Crystal; Symmetry; Method; Result
TaCrGe; No. 189; PET-OMat-S (machine-learned potential); "shear modulus (Hill average) 101.3 GPa; Young's modulus (Hill average) 261.5 GPa; elastic constant C11 341.6 GPa; elastic constant C12 138.3 GPa; elastic constant C13 163.3 GPa; elastic constant C33 263.8 GPa"
Pt3PbSb2; No. 63; MACE-MPA-0 (machine-learned potential); "shear modulus (Hill average) 29.45 GPa; Young's modulus (Hill average) 81.00 GPa; Poisson's ratio (Hill average) 0.375; longitudinal speed of sound in a polycrystal 3.360 km/s; transverse speed of sound in a polycrystal 1.501 km/s; elastic Debye temperature 180.1 K"